the sodium dysprosium oxide NaDyO2 (R-3m, No. 166) was studied in OFR2 (remark: doubtful: the average over energy may be far from the value at the Fermi level itself, and can even change the other way), where its density of states within about 0.2 eV of the Fermi level equals 1.012 states/eV per atom.

Within HISS, Au2TaSe (R-3m) is found to have a density of states within about 0.2 eV of the Fermi level of 0.346 states/eV per atom and a mean Fermi velocity of 4.988 10⁵ m/s.